First-principles data

compound & space group & case & theory & remark & result & experiment \\
\hline
C15 NbCr$_{2}$ & - & -1% [110] uniaxial strain & DFT-LDA & - & average DOS within approximately ±0.2 eV of the Fermi level 1.222 states/eV per atom & - \\
VWTa$_{2}$C$_{4}$ & R-3m & - & DFT (r2SCAN) & - & average DOS within approximately ±0.2 eV of the Fermi level 0.347 states/eV per atom & - \\
tetramanganese nitride (Mn$_{4}$N) & Pm-3m & +1.6% [111] uniaxial strain & DFT (r2SCAN) & - & average DOS within approximately ±0.2 eV of the Fermi level 0.835 states/eV per atom; spin polarization P close to the Fermi level -65.47 %; largest atomic spin magnetic moment 3.975 μ_B & unstrained Mn4N (Pm-3m): ordered moment 0.9 μB (for Mn, face-centre site) \\
Nb2Re7 & P-3m1 & on the lattice of V2Re7 & TM & - & average DOS within approximately ±0.2 eV of the Fermi level 0.794 states/eV per atom & - \\
Mn$_{2}$FePtPd$_{2}$ & P4mm & -1.5% [110] uniaxial strain & DFT (r2SCAN) & not the ground state & average DOS within approximately ±0.2 eV of the Fermi level 0.482 states/eV per atom; spin polarization P close to the Fermi level -51.40 %; largest atomic spin magnetic moment 4.116 μ_B; E$_{strain}$ 1.312 meV atom⁻¹; uniaxial stress (+ tensile, − compressive) -1.986 GPa & - \\
Ag$_{9}$Li & Pmmm & cell parameters taken from Ag$_{9}$Cu & DFT (r2SCAN) & doubtful: the k-mesh, or the interpolation on it, may be too coarse & average DOS within approximately ±0.2 eV of the Fermi level 0.249 states/eV per atom & - \\
Ni$_{4}$Cd$_{3}$Al & I4/mmm & cell parameters taken from Pd$_{4}$Cd$_{3}$Al & r2SCAN+rVV10 & - & average DOS within approximately ±0.2 eV of the Fermi level 0.564 states/eV per atom & - \\
CaAg$_{6}$Sn$_{2}$ & P4/mmm & - & SCAN+rVV10 & - & average DOS within approximately ±0.2 eV of the Fermi level 0.277 states/eV per atom & - \\
Nb$_{4}$W$_{5}$ & I4/mmm & - & HSE03 & - & average DOS within approximately ±0.2 eV of the Fermi level 0.544 states/eV per atom & - \\
Sr$_{4}$Ni$_{3}$As & Pmm2 & - & HISS+SOC & - & average DOS within approximately ±0.2 eV of the Fermi level 0.361 states/eV per atom & - \\
trichromium silicide (Cr$_{3}$Si) & Pm-3n & +3% (001) biaxial strain & HSE03 & - & average DOS within approximately ±0.2 eV of the Fermi level 0.505 states/eV per atom & - \\
ZrRuSi & P-62m & +1.5% [11-20] uniaxial strain & DFT (r2SCAN) & - & average DOS within approximately ±0.2 eV of the Fermi level 0.436 states/eV per atom; E$_{strain}$ 2.874 meV atom⁻¹; uniaxial stress (+ tensile, − compressive) 3.873 GPa & - \\
Ta4FeIr3 & I4/mmm & on the lattice of Hf4FeIr3 & DFT (r2SCAN) & - & average DOS within approximately ±0.2 eV of the Fermi level 0.927 states/eV per atom; spin polarization P close to the Fermi level -3.04 %; largest atomic spin magnetic moment 2.381 μ_B & - \\
VMoSe$_{4}$ & Cm & - & rVV10 & - & average DOS within approximately ±0.2 eV of the Fermi level 0.674 states/eV per atom & - \\
Cu2Zn3Ga3 & R32 & - & SG4 & - & average DOS within approximately ±0.2 eV of the Fermi level 0.183 states/eV per atom & - \\
SrIr$_{2}$P$_{2}$ & I4/mmm & - & rSCAN & - & average DOS within approximately ±0.2 eV of the Fermi level 0.378 states/eV per atom & - \\
CoRu$_{2}$ & Cmcm & cell parameters taken from CoNi$_{2}$ & DFT (PBEsol) & - & average DOS within approximately ±0.2 eV of the Fermi level 0.953 states/eV per atom; Voigt–Reuss–Hill shear modulus 303.4 GPa; aggregate Young's modulus Y (VRH) 789.4 GPa; Poisson's ratio (Voigt–Reuss–Hill average) 0.301; longitudinal sound speed in the polycrystalline material 8.753 km/s; transverse wave speed c$_{T}$ in a polycrystalline solid 4.672 km/s & - \\
Ti$_{2}$ScN & P6$_{3}$/mmc & cell parameters taken from Zr$_{2}$ScN & rMS-RPBEl & doubtful: the cells may be in different spin or electronic states, so their differences needn't come from the stated change & average DOS within approximately ±0.2 eV of the Fermi level 0.980 states/eV per atom & - \\
WTa$_{2}$S$_{4}$Se$_{2}$ & P-6m2 & - & rev-vdW-DF2 & - & average DOS within approximately ±0.2 eV of the Fermi level 0.597 states/eV per atom & - \\
Ta$_{4}$VMn$_{5}$ & P4/mmm & (001) biaxial strain, ε$_{∥}$ = +2%, ε$_{⊥}$ = 0 & hybrid DFT (HSE06) & - & average DOS within approximately ±0.2 eV of the Fermi level 0.187 states/eV per atom; E$_{strain}$ 21.07 meV atom⁻¹; average of the two in-plane principal stresses (tension taken as positive) 11.73 GPa & - \\
AgAl & P213 & - & hybrid DFT (HSE06) & - & average DOS within approximately ±0.2 eV of the Fermi level 0.164 states/eV per atom & - \\
ordered ZnGa$_{0.5}$Al$_{0.5}$ & Pmma & - & DFT (PBEsol) & - & average DOS within approximately ±0.2 eV of the Fermi level 0.297 states/eV per atom & - \\
Sc$_{5}$RhPd$_{4}$ & P4/mmm & - & LAK & - & average DOS within approximately ±0.2 eV of the Fermi level 0.543 states/eV per atom & - \\
rutile WO2 & P42/mnm & at 1.5 GPa & optB88-vdW & - & average DOS within approximately ±0.2 eV of the Fermi level 0.317 states/eV per atom & - \\